Calculated properties

pristine (111) facet of Ir, ordered monolayer of the amine C12H27N (R-NH2 → RNH2*, R = dodecyl), Γ = 4.49 molecules nm⁻², 2/cell; optB88-vdW on rev-vdW-DF2 geometries (remark: this kind of calculation missed its lab check; such changes were mostly too negative; noisy by about 0.05 eV); work function difference (coated minus uncoated): -3.43 eV
barium tin oxide in Pm-3m, #221, cubic perovskite, uniaxial tensile stress along [111], all other stress components zero; DFT-r2SCAN (remark: on a k-mesh that may miss the band edges; past the first instability in r2SCAN); calculated E_gap (tensile strain = 27.5%): 0.00 eV; calculated E_gap (tensile strain = 30%): 0.00 eV; calculated E_gap (tensile strain = 32.5%): 0.00 eV; calculated E_gap (tensile strain = 35%): 0.00 eV; calculated E_gap (tensile strain = 37.5%): 0.00 eV; calculated E_gap (tensile strain = 40%): 0.00 eV
gallium(III) arsenide, Ti interstitial, spin-3/2 center with charge +1 and near-T_d symmetry; r2SCAN on HSE06 geometries; sum of As atomic spin populations: 0.62 electrons; sum of Ga atomic spin populations: 0.38 electrons; sum of Ti atomic spin populations: 2.00 electrons
monolayer boron phosphide on a polar monolayer of α-In2Se3-type Ga2Se3, 2×2 on √3×√3 cells, rotated by 30°, the polar layer strained to fit, as the polar layer's dipole switches from away from boron phosphide to toward it; rev-vdW-DF2 (remark: not checked against measurements; sensitive to the choice of valence shells); change in total energy per unit area: 0.95 meV/Å^2
α-aluminium oxide, Mn substituting for Al, charge 0, spin 2, about C1 symmetry, nucleus: O with 3 Al at 1.88 to 2.01 Å and 1 Mn at 1.95 Å, 1.95 Å from the atom with the most spin; r2SCAN on HSE06 geometries; oxygen-17 quadrupole coupling constant (QCC): 2.73 MHz; Voronoi spin population of the atom: -0.010 electrons
α-quartz silicon dioxide in P3221, #154, C substituting for Si complexed with a vacant O site, total spin moment of 1 μB in the -1 charge state and 0 μB in the -2 charge state; DD-r2SCAN (remark: it has rearranged away from the named sites); ΔQ in the one-dimensional configuration coordinate diagram (-1/-2): 3.42 amu^½ Å; maximum atomic displacement between charge states -1 and -2: 0.28 Å
reaction HfCl4(g) + SiCl4(g) + 4 H2(g) → HfSi(s) + 8 HCl(g); optB88-vdW//rev-vdW-DF2 (remark: this method missed its lab check, putting depositions too far uphill); reaction energy without zero-point or thermal corrections: 7.45 eV; Gibbs free energy of reaction at 200 °C and 1 bar partial pressure of each gas: 6.03 eV; Gibbs free energy of reaction at 300 °C and 1 bar partial pressure of each gas: 5.72 eV; Gibbs free energy of reaction at 400 °C and 1 bar partial pressure of each gas: 5.42 eV
Hf on Zr's site in amorphous ZrB2, mean over sites; RPBE on r2SCAN geometries (remark: not checked against measurements; a learned potential made the glass; sites were chosen for an easy hop of the host's atom); binding energy of the solute–V_Zr pair at neighbouring sites (positive = bound): -0.01 eV; migration barrier into a neighboring Zr vacancy: 1.46 eV; E_a(vacancy hop) − E_a(Zr self-hop), from barrier difference minus vacancy binding: 0.15 eV
second intermediate along the aqueous H2O2 oxidation pathway of the In-P bond in In(OH)2(H2O)-PH2, a model cluster for InP, 3 further explicit waters, etchant at 1 mol/L, multistep oxidation; at this point: with the bond whole and a new group other than water on the metal after the oxidant has split; ωB97M-V/SMD//B3LYP-D4; Wiberg index of the scissile In–P bond to the leaving group: 0.68; net atomic charge of the indium centre from intrinsic atomic orbitals: 1.37 e; leaving P atom charge (IAO): 0.84 e
amorphous In-Zn oxide (In:Zn = 5:1), In atom (bonded to 6 O at 2.13 to 2.43 Å), defect-free, quenched sample 7; DFT-r2SCAN (remark: such values missed their lab check, which had only other elements; a learned potential made the glass); indium-115 quadrupolar coupling C_Q: 178 MHz; EFG tensor asymmetry: 0.73
amorphous In-Ga-Zn oxide (In:Ga:Zn = 2:1:1), In atom (neighbours O at 2.03, 2.13, 2.14, 2.17 and 2.23 Å; nearest metal Ga at 3.10 Å; 4.31 Å from the defect) at an O vacancy with one H 3.2 Å away (charge 0; as H on metal; the missing O was bonded to 2 Ga and 1 Zn; the metals nearest to the vacant site are Ga at 1.8 Å, In at 1.9 Å, Zn at 1.9 Å, Ga at 3.2 Å and Ga at 3.3 Å); DFT-r2SCAN (remark: a learned potential made the glass; this form is never the stable one in HSE06); s-orbital spin population in the atom's PAW sphere: 0.002 electrons; p component of the local spin magnetization in the PAW sphere: 0.001 electrons; d-orbital spin population in the atom's PAW sphere: 0.000 electrons
the gas-phase dissociative electron attachment e⁻ + S(OH)(OtBu) → S(OtBu) + OH⁻; B2GP-PLYP-D3(BJ)//ωB97X-D3(BJ) (remark: not checked against measurements); 0 K thermochemical threshold energy: 1.25 eV
zinc-blende ZnS(110) with as many H2S as top-layer Zn, one in three dissociated to SH and H, Cl atom (in Cl3Ti; bonded to Ti; one of 3 alike) of the adsorbed product of the step S-H* + TiCl4 → S-TiCl3* + HCl, surface coverage 0.82 nm⁻²; r2SCAN on r2SCAN+rVV10 geometries (remark: the surface is metastable, as it has a lower form; the product may have lower forms); Q_Bader of Cl (ground state): -0.55 e; final-state Bader charge of Cl, including the core-hole charge: 0.08 e; Bader electron gain ΔN of the adsorbate in response to core ionization (overestimates the transferred charge): 0.26; highest minus lowest initial-state Cl 2p3/2 core-level shift (CLS) among like atoms: 0.16 eV
rock salt GaN with Be on 25% of the cation sites and Si on 25% of the cation sites, stress-free, one quasi-random Ga24Be12Si12N48 cell; DFT-PBEsol (remark: not checked against measurements); lattice parameter a: 4.113 Å
amorphous HfO2 with 6.7 F per nm², etch step *HfF5 + *O + HF(g) + H2O(g) → *HfF5-F + *O-H + H2O(g) (HF splitting its H-F bond over HfF5 and O, with H2O as the proton's relay), at a site where one Hf atom starts bonded to F at 1.89, F at 2.06, F at 2.09, F at 2.15, F at 2.16, O at 1.96 Å, 1.19 nm² cell; r2SCAN+rVV10 (remark: not checked against measurements; an adsorbed atom ends beneath the surface; one patch of a glass that a learned potential made; one site of one small amorphous model; the surface is metastable, as it has a lower form); energy of reaction at the most favorable site found, from isolated reactants to desorbed products: -0.89 eV
fluorinated rutile SnO2(110) (9.3 F/nm²), reaction Sn(Me2amd)* + F* + H(Me2amd)(g) → Sn(Me2amd)2* + HF(g) (Me2amd = N,N'-dimethylacetamidinate) at a top Sn atom (originally bonded to 5 O and 1 F), 1.29 nm² supercell; RPBE//r2SCAN+rVV10 (remark: not checked against measurements; a state may be metastable; sensitive to the slab's thickness); energy change on ligand uptake: 2.09 eV
bare tetragonal W2N(001), of the β-Mo2N type, etch step *W + *NH2 + HF(g) → *W-F + NH3(g) (HF turning NH2 into NH3; once the site has reacted with 2 HF), 1.46 nm² supercell; rev-vdW-DF2//r2SCAN+rVV10 (remark: not checked against measurements; its electronic state is in doubt; the surface is metastable, as it has a lower form); adsorption energy of the unreacted molecule (negative = exothermic): -0.72 eV; ΔE (separated reactants → separated products): 0.53 eV; reaction energy from the separated reactants to the adsorbed products, before desorption: -1.28 eV
the aqueous cleavage of the Zr-N bond of ZrF3-NH2 (a cluster model of the oxidised surface of a nitride of Zr) by acid hydrolysis with H3O⁺, 3 further explicit waters, etchant at 1 mol/L, hydrolysis; DLPNO-CCSD(T)/CBS//B3LYP-D4 plus ωB97M-V/SMD solvation (remark: this method missed its lab check; the change with temperature is unreliable; the metal has fewer neighbors than in many solids, so may react far more easily than its film; the metal may hold too few waters; ωB97M-V's barriers on metals are below measured ones); log10 of the per-bond transition state theory rate in s⁻¹ at 80 °C in 1 M etchant: 6.1; log10 of the per-bond transition state theory rate in s⁻¹ at 160 °C in 1 M etchant: 7.5
thermal ALD of Al3Ti on Al-terminated Al3Ti(110) from Ti(N(CH3)2)2Cl2, then Al(CH3CH(CH2)CH3)3, doses: 10 Pa for 2 s then 100 Pa for 10 s, with 5 s purges; a mean-field microkinetic model on optB88-vdW//rev-vdW-DF2 (worse than guessing on published processes) (remark: this model missed its lab check; growth from the precursor alone may be false; the model has no sink for the precursor's carbon, so any that stays limits growth; saturation is unsure, as dense layers rebuild the surface; no growth of Al3Ti, with solid TiC favoured; that may be false, as this functional puts deposition too far uphill; the co-reactant alone keeps depositing its own metal); net areal density of Al atoms added per cycle at 100 °C: 0.00 atoms/nm²; net areal density of Ti atoms added per cycle at 100 °C: 0.00 atoms/nm²
clean (101) face of TiO2 in the anatase structure, surface O atom (bonded to 2 Ti, and to Al of the adsorbate; level with the adsorbate-free surface's top heavy atom) beside intact adsorbed AlEt3, surface coverage 0.86 nm⁻²; HSE06 ΔSCF on r2SCAN+rVV10 geometries (remark: its lab check passed, but had no case like this; at best metastable, as a reacted form is lower); O 1s binding energy (referenced to the vacuum level of the adsorbate-free surface, calibrated to one measured line): 535.90 eV; O 1s binding energy shift relative to the substrate peak: 0.26 eV
H2O2* → OOH* + H* on Mo(110) already carrying 12.5 × 10¹⁴ CO/cm², supercell area of 1.12 nm²; optB88-vdW//rev-vdW-DF2 (remark: the same calculation in rev-vdW-DF2 missed its lab check on clean surfaces' barriers; the barrier may be far too high, as the path may not begin at the reactant's lowest pose; only an estimate, as no saddle converged; a reactant or product has no intact minimum); forward barrier E_a,fwd, referenced to the adsorbed reactant: 0.65 eV
Rh(hfac)(CO)2 adsorbed on Rh(111) precovered with 23.5 B per nm², 1.57 nm² cell, hfac: hexafluoroacetylacetonate; rev-vdW-DF2 (remark: this method missed its lab check on clean surfaces; the surface itself rearranges; the layer has a lower arrangement that the search missed; the search may have missed a lower arrangement of the layer); adsorption energy (negative values indicate binding): -3.42 eV; ΔΔE_ads vs. clean surface (positive = weaker binding): -0.04 eV
reaction of adsorbed 1-dimethylamino-2-propoxide with HCOOH* to form adsorbed 1-dimethylamino-2-propanol and HCOO* on Cu(111), Hdmap: 1-dimethylamino-2-propanol, dmap: 1-dimethylamino-2-propoxide; r2SCAN+rVV10//rev-vdW-DF2 (remark: not checked against measurements); ΔE_r (each adsorbed species calculated separately): 0.02 eV
third transition state in the aqueous cleavage of the Si-C bond of SiF3-CH2OH (a cluster model of a low-k film, as made or after a plasma) by HF2⁻, 3 further explicit waters, etchant at 1 mol/L, associative path; at this point: Si-C breaks and H transfer; ωB97M-V/SMD//B3LYP-D4; Wiberg index of the scissile Si–C bond to the leaving group: 0.34; net atomic charge of the silicon centre from intrinsic atomic orbitals: 1.97 e; leaving C atom charge (IAO): -0.49 e